Calculated properties

CH3_S defect in free-standing single-layer 2H-MoS2; hybrid DFT (HSE06); highest stable charge state 1 e; minimum stable defect charge q_min -1 e
Al(hfac) adsorbed on Cu(111), hfac: hexafluoroacetylacetonate; RPBE//rev-vdW-DF2 (remark: the same calculation in rev-vdW-DF2 missed its lab check); energy of formation from Al(s), H2O(g), CH4(g), HF(g) and H2(g) 9.74 eV
amorphous InGaZnO4, O atom (neighbours Ga at 1.88 Å (which has 4 O), Zn at 2.04 Å (4 O), Zn at 2.04 Å (5 O), In at 2.14 Å (5 O)), defect-free, quenched sample 6; DFT (r2SCAN) (remark: not checked against measurements; a learned potential made the glass); initial-state O 1s core-level shift (CLS) from the mean O binding energy in the defect-free film 0.71 eV
S occupying an Al site at the coincidence-site-lattice Σ5 (310)[001] symmetric tilt boundary in θ-CuAl2, on the Al site under the strongest compression, 1 solute/0.91 nm²; DFT (r2SCAN) (remark: not checked against measurements; the solute relaxes over 1 Å off that site); E_seg vs. substitutional solute in bulk CuAl2 (E_seg < 0: segregation favored) 0.26 eV
one Fe atom on free-standing monolayer 1H-MoTe2 with two Te vacancies, one in each face and as close as they can be; HSE06+rVV10 on r2SCAN+rVV10 geometries (remark: the same calculation in r2SCAN+rVV10 missed its lab check); binding strength at the deepest site, measured from the isolated atom (positive if bound) 3.27 eV; energy at the penetration transition state, referenced to the free atom -2.41 eV; energy at the global minimum site vs. adatom on the pristine sheet -2.15 eV; energy change from an adatom on the pristine sheet to the transition state for crossing the sheet -1.28 eV
In-Ga-Zn oxide (amorphous, 2:3:1 metal atomic ratio), Ga atom (neighbours O at 1.80, 1.83 and 1.86 Å; H at 1.65 Å; nearest metal Ga at 2.89 Å; 1.61 Å from the defect) at an O vacancy holding one H (charge -1; as H on metal; the missing O was bonded to 1 In and 2 Ga; nearest metals Ga at 1.6 Å, Ga at 2.2 Å, In at 2.5 Å, Ga at 2.7 Å and Ga at 3.5 Å); r2SCAN ΔSCF (remark: not checked against measurements; a learned potential made the glass; it may ionize in a larger cell; metals trap two of the electrons, and in HSE06 such forms are almost never as stable as charge +1; without the cell's charged background, about 0.2 eV higher per unit of positive charge); Ga 2p chemical shift in binding energy, referenced to the average of all Ga sites in the defect-free film -0.04 eV
In-Ga-Zn oxide (amorphous, 10:1:1 metal atomic ratio), metal with a share of the trapped electrons at an O vacancy holding one H (charge -1; with two electrons trapped on metals); LAK ΔSCF on r2SCAN geometries (remark: not checked against measurements; a learned potential made the glass; most sites may ionize in a larger cell; some sites include a lasting rearrangement of the glass; most sites are probably less stable than at charge +1); intersite spread in the chemical shift of the In 3d photoelectron binding energy (1σ, restricted to the 11 sites where that atom is In) 0.30 eV
the reaction CH3C(O)CHC(CH2)O* + O* → CH2C(O)CHC(CH2)O* + OH* on Rh(111); harmonic transition-state theory on rev-vdW-DF2 (remark: this method missed its lab check on barriers; the barrier may be too low, as DFT didn't follow the whole path); log10 k_fwd (s⁻¹ per site, unit coverages) at 200 °C 3.8; log10 k_fwd (s⁻¹ per site, unit coverages) at 300 °C 5.2; log10 k_fwd (s⁻¹ per site, unit coverages) at 400 °C 6.1; base-10 logarithm of the per-site reverse rate constant in s⁻¹ at 300 °C and unit coverages 4.8
In-Ga-Zn oxide (amorphous, 5:1:6 metal atomic ratio), O atom (bonded to 2 In and 1 Zn; 3.26 Å from the defect) at interstitial H (charge -1; as H on metal; nearest metals Zn at 1.6 Å, In at 2.0 Å, Zn at 3.0 Å, Ga at 3.1 Å and Zn at 3.2 Å); DFT (r2SCAN) (remark: such values missed their lab check; a learned potential made the glass; usually not the lowest form at this charge); oxygen-17 quadrupolar coupling C_Q 3.78 MHz; η (EFG) 0.42
clean Si-Co-Si trilayer-terminated CoSi2(111), surface Si atom (bonded to 3 Co and 2 Si, and to O of the adsorbate; 1.4 Å below the adsorbate-free surface's top heavy atom) beside reacted N2O (split into N2 (on Co) and O (on Si)), 0.91 nm⁻² coverage; r2SCAN on r2SCAN+rVV10 geometries (remark: other products may be lower); ground-state QTAIM charge of Si 1.15 e; Bader charge on Si in the core-hole state, including the charge of the hole 0.31 e
free-standing (101) slab of polar orthorhombic (Pca21) ZrO2 with 12 cation layers, polar axis [001], coverage of 3 H2O per 37 Å² on each face, with 1 H⁺ per 37 Å² shifted from the positive face to the negative face; one-shot HSE06 on r2SCAN+rVV10 orbitals and geometries (remark: not checked against measurements); surface energy γ (mean of both faces, relative to the crystal and free H2O at 0 K) -0.02 J/m2; energy measured from the monoclinic (P21/c) bulk and a reservoir of free H2O at 0 K 58.0 meV per cation; bulk energy difference ΔE, parent phase minus monoclinic (P21/c) phase 62.4 meV per cation
amorphous TiO2 with 4.1×10¹⁴ OH/cm², MoCl5 adsorbed on a full inhibitor layer of (dimethylamino)trimethylsilane (bound by SiMe3(NMe2) + H* → SiC3H9* + C2H7N; 3.4 per nm²), slab cell with a surface area of 1.46 nm²; optB88-vdW//r2SCAN+rVV10 (remark: not checked against measurements; one patch of a glass that a learned potential made); adsorption energy for molecular (undissociated) adsorption, negative if favourable -0.71 eV
wurtzite AlN with La on 33.3% of the cation sites, (0001) film at +2% biaxial strain, one quasi-random Al32La16N48 cell; r2SCAN+rVV10 (remark: not checked against measurements); longitudinal acoustic velocity along c (open circuit) 7.07 km s⁻¹
beryllium–xenon neutral-atom pair in isolation, lowest-energy state found, with respect to the isolated atoms; scalar-relativistic ωB97M-V (remark: not checked against measurements); interaction potential at an internuclear distance of 2.6 Å 0.661 eV; interaction potential at an internuclear distance of 2.8 Å 0.401 eV; interaction potential at an internuclear distance of 3 Å 0.232 eV; interaction potential at an internuclear distance of 3.25 Å 0.106 eV; interaction potential at an internuclear distance of 3.5 Å 0.039 eV; interaction potential at an internuclear distance of 3.75 Å 0.005 eV
amorphous indium zinc oxide with an atomic In:Zn ratio of 1:1, Zn atom (bonded to 4 O at 1.86 to 2.05 Å), quenched structure 1, no defects; DFT (r2SCAN) (remark: such values missed their lab check; a learned potential made the glass); ⁶⁷Zn C_Q -18.3 MHz; η (EFG) 0.84
AlEt3 adsorbed on amorphous HfO2 with 6.7 OH per nm², coverage 0.84 per nm², intact; rev-vdW-DF2//r2SCAN+rVV10 (remark: not checked against measurements; one small patch, and a learned potential made the glass; counts from the monomer, though the vapour can be largely dimers); Ead (negative values indicate attraction to the surface) -1.66 eV
fluorinated alpha-Al2O3(0001), 10.2 F/nm², top Al atom (originally bonded to 3 F and 3 O) carrying 1 TMEDA (TMEDA = tetramethylethylenediamine), rebuilt surface geometry, in-plane cell area 1.37 nm²; r2SCAN+rVV10 (remark: the starting site has a lower form; the surface has many rebuilt forms, and lower ones may exist); net Bader charge on the Al atom 2.59 e; net Bader charge of all ligands 0.11 e; outward shift of the Al atom -0.01 Å; minimum bond length of the Al atom to the surface 1.80 Å; number of bonds anchoring the aluminum atom to the surface that remain 5
subsurface interstitial H under the Si-terminated IrSi(011) surface, axes b < a < c, 1.3 H atoms/nm², most stable site 2.15 to 4.3 Å deep; rev-vdW-DF2; smallest of the three hydrogen vibration frequencies in the rigid-lattice approximation 448 cm-1; H vibrational frequency (second highest of three modes, frozen lattice) 731 cm-1; ν_max(H) (highest of 3 modes, fixed host) 1039 cm-1
F atom loss from gaseous CHF2CF2 to form C2HF3, parent molecule: 1,1,2,2-tetrafluoroethyl radical; r2SCAN-D4//ωB97X-D3(BJ) (remark: not checked against measurements); bond dissociation energy D_0 2.75 eV
anatase TiO2 supercell of 16 formula units with 1 La and 1 Ta substituting for Ti, minimum-energy configuration among those examined, symmetry C2, at zero applied stress; DFT (LDA) (remark: not checked against measurements); calculated band-gap energy 1.91 eV
interstitial B at the Σ7 (321)[-111] symmetric tilt grain boundary in bcc W, one B atom per 0.38 nm² of boundary, pulled along its normal at 0 K with the lateral lattice held, 60-site bicrystal 5.5 Å across at its narrowest with boundaries 13 Å apart; DFT (PBEsol) (remark: not checked against measurements); ideal tensile strength change Δσ_max/σ_max(clean GB) 18.3 %
Rh(CO)2⁺ + Br + 2e⁻ channel in electron ionization of gaseous RhBr(CO)2; r2SCAN-D4//ωB97X-D3(BJ) (remark: not checked against measurements; a ground state's spin is unsure); thermodynamic threshold (T = 0 K) 11.34 eV
clean TiN (100) facet, inhibitor layer of methanesulfonic acid (bound by MeSO3H → CH3SO3* + ½ H2), lateral cell area 1.78 nm², 0.6 molecules per square nanometre; r2SCAN+rVV10; fraction of the surface shadowed by the molecules' van der Waals spheres 0.12; largest pinhole diameter 13.2 Å; mean z_top of the molecules above the surface 4.8 Å
activated complex in the gas-phase protolytic reaction between TaF5 and N2H4 that yields Ta(NH2NH)F4 and HF, singlet pathway; ωB97X-D3(BJ); imag. freq. (abs. value) 644 cm-1; net charge of the first reactant fragment from Hirshfeld population analysis -0.30 e
GaN in P63mc, tellurium on a nitrogen site at an I2-type (0001) stacking fault, charge state +1; DFT (r2SCAN); QTAIM charge of Te in the site adjacent to the fault plane -0.66 e; nearest-neighbor distance of Te on the site nearest the fault plane 2.42 Å; QTAIM charge of Te at a site remote from the fault -0.68 e; distance between Te and its closest neighboring atom, far from the fault 2.426 Å
amorphous Si3N4 with 4.3 F and 4.3 NH per nm², reaction Mo(CO)6 → Mo(CO)5* + CO, 1.16 nm² cell, gas at 10 Pa; transition-state theory on ωB97M-V//r2SCAN+rVV10 (remark: r2SCAN+rVV10 missed its lab check on sticking probabilities; its edge-sharing tetrahedra may be unusually reactive; one patch of a glass that a learned potential made; the slab has a lower form); Arrhenius Ea of the reaction from the adsorbed state at 250 °C 1.27 eV; lg(k/s⁻¹) for the reaction starting from the adsorbed state, 250 °C 0.9; log kb (base 10, backward reaction, s⁻¹) at 250 °C 4.8; log10 of the reaction probability at 250 °C -10.7
N at the (11-24)[1-100] symmetric tilt grain boundary in hcp Ru, one solute atom per 0.65 nm²; DFT (r2SCAN) (remark: this method missed its lab check); min E_seg vs. interstitial solute in bulk Ru (E_seg < 0: segregation favored) -1.81 eV
elementary step Mo(OH)F4* + H* → MoF4* + H2O* on Mo(110); harmonic transition-state theory on optB88-vdW//rev-vdW-DF2 (remark: the same calculation in rev-vdW-DF2 missed its lab check on barriers; a lower path, on which other bonds change too, may exist); log10 k_fwd (s⁻¹ per site, unit coverages) at 200 °C -5.4; log10 k_fwd (s⁻¹ per site, unit coverages) at 300 °C -2.1; log10 k_fwd (s⁻¹ per site, unit coverages) at 400 °C 0.3
gaseous Sn2C6H20O2, the dimer of Sn(Me)3(OH), from the crystal with space group P21, an ordered model of a disordered crystal; rev-vdW-DF2; permanent electric dipole moment (μ) 5.89 D; lowest harmonic frequency 29 cm-1
polar orthorhombic (Pca21) ZrO2 with Pb on 3.12% of the cation sites and compensating vacancies on 1.56% of the O sites, stress-free, one quasi-random Zr31PbO63 cell, uniform polarization reversal with the polar and spacer layers swapping roles; HSE06 on r2SCAN+rVV10 geometries; calculated band-gap energy (at the transition state) 4.15 eV
sphalerite-type GaN with Ca and Zr occupying 8.33% and 8.33% of the cation sublattice, respectively, no applied stress, one SQS realization with cell contents Ga40Ca4Zr4N48; DFT (PBEsol) (remark: not checked against measurements); unit-cell dimension a 4.595 Å
In-Ga-Zn oxide (amorphous, 1:1:2 metal atomic ratio), Zn atom (neighbours O at 1.93, 1.98, 2.00 and 2.02 Å; nearest metal In at 2.99 Å; 2.81 Å from the defect) at interstitial H (charge +1; as a hydroxyl; nearest metals Zn at 2.6 Å, In at 2.6 Å, In at 2.8 Å, Zn at 2.8 Å and Ga at 3.0 Å); LAK ΔSCF on r2SCAN geometries (remark: not checked against measurements; a learned potential made the glass; without the cell's charged background, about 0.2 eV higher per unit of positive charge); Zn 2p chemical shift in binding energy, referenced to the average of all Zn sites in the defect-free film 0.13 eV